formula; case; method; remark; result
tetragonal P4mm KNbO₃(001) ferroelectric capacitor with Au(001) electrodes under short-circuit boundary conditions; 17 cation planes thick, ending in KO, fcc Au strained to fit the film, abrupt single-domain model, at the interface that the polarization points toward; r2SCAN+rVV10; not checked against measurements; "film–electrode spacing, measured from the outermost cations to the first electrode plane 2.78 Å; vertical buckling in the electrode's terminating layer at the interface 0.38 Å; net charge of the nearer electrode half by Bader partitioning, normalised to interface area 0.40 e/nm²; mean Bader charge q_Bader of the film's outermost O -1.14 e; Δz_max of the film's O beyond its outermost cations 0.08 Å"
the gas-phase oxidative addition W(CO)5 + NH3 → WH(NH2)(CO)5; -; ωB97X-D3(BJ); -; partial charge on the product's tungsten atom (Hirshfeld scheme) 0.12 e
H-terminated Si₀.₅Ge₀.₅(100)-(2×1) (one H per dimer atom); "surface Ge atom (bonded to H, 2 Ge and Si; level with the surface's top heavy atom)"; HSE06 ΔSCF on r2SCAN+rVV10 geometries; "one random arrangement of the alloy; a 3p hole stands in for the 3d one"; "Ge 3d5/2 core ionization energy (vacuum-level reference, calibrated using one measured peak) 33.91 eV; E_B(Ge 3d5/2) − E_B(substrate Ge 3d5/2) 0.22 eV"
Al adatom on free-standing graphene with a F-passivated six-atom pore (one ring missing), one F on each of the 6 rim atoms; -; r2SCAN+rVV10; "this method missed its lab check; a lower state that displaces an atom of the sheet isn't counted"; "binding energy at the most stable site, relative to the free atom (positive = bound) 1.03 eV; ΔE at the most stable site vs. bulk Al 2.70 eV; ΔE at the most stable site, relative to an adatom on the defect-free sheet 0.04 eV"
wurtzite Al0.67Sc0.33N with La on 8.33% of the cation sites; (0001) film at +2% biaxial strain, one quasi-random Al28Sc16La4N48 cell, lowest unconstrained path found for polarization reversal in 48 formula units; r²SCAN; not checked against measurements; ferroelectric switching barrier 45.8 meV per formula unit
MoOCl_ads → MoCl_ads + O_ads on silicon-terminated Mo₅Si₃(110); -; optB88-vdW//rev-vdW-DF2; "the same calculation in rev-vdW-DF2 missed its lab check; the saddle has no imaginary mode on a rigid slab"; energy barrier for the surface reaction from the adsorbed initial state 0.18 eV
free pair of neutral selenium and rhenium atoms; ΔE = E_pair − ΣE_atom, lowest electronic state identified; scalar-relativistic Hartree-Fock; not checked against measurements; "interatomic potential energy U(r) at r = 0.35 Å 8730.8 eV; interatomic potential energy U(r) at r = 0.4 Å 5961.7 eV; interatomic potential energy U(r) at r = 0.45 Å 4205.4 eV; interatomic potential energy U(r) at r = 0.5 Å 3019.4 eV; interatomic potential energy U(r) at r = 0.6 Å 1578.2 eV; interatomic potential energy U(r) at r = 0.7 Å 878.0 eV"
dissociation of Mo(NH₃)F₆* into MoF₆* and NH₃* on Mo/N-terminated β-Mo₂N(001); -; rev-vdW-DF2; this method missed its lab check; energy barrier for the surface reaction from the adsorbed initial state 0.98 eV
monoclinic P21/c HfO₂; in-plane lattice fixed to the polar phase's (011) plane at -2% biaxial strain, most stable orientation of this phase; r2SCAN+rVV10; -; "average Z*_Born(Hf) 5.16 e; average Z*_Born(O) -2.58 e"
gas-phase ion-pair formation e⁻ + PO(OMe) → P(OMe)⁺ + O⁻ + e⁻; -; PBE0-D3(BJ)//ωB97X-D3(BJ); not checked against measurements; thermochemical threshold at 0 K 13.53 eV
AlN (wurtzite), Ca content 16.7% and Ti content 16.7% of cation sites; (0001) growth plane, 0% biaxial strain, disorder represented by a single quasi-random Al₃₂Ca₈Ti₈N₄₈ supercell; r2SCAN+rVV10; not checked against measurements; "static dielectric tensor component ε_11 = ε_22 at constant strain (3 ∥ c) 10.16; ε_zz (static, z ∥ c) at constant strain 12.68"
bare TiN(100) surface versus an amorphous SiO₂ surface with 4.1 OH per nm²; initial uptake of bis(tert-butylimido)bis(dimethylamido)molybdenum with no inhibitor, gas-phase precursor at a pressure of 10 Pa; transition-state theory on rev-vdW-DF2//r2SCAN+rVV10 (no better than guessing on published processes); "this method missed its lab check on sticking probabilities; first steps on ideal surfaces, not a film's selectivity; one patch of a glass that a learned potential made; the slab has a lower form; this approach missed its lab check on selectivity; uptake on SiO2 may be too high; uptake on TiN(100) may be too high"; "log₁₀ of the uptake selectivity ratio, TiN(100) over SiO₂, at 150 °C 0.0; log₁₀ of the uptake selectivity ratio, TiN(100) over SiO₂, at 250 °C 0.0; log₁₀ of the uptake selectivity ratio, TiN(100) over SiO₂, at 350 °C 0.0"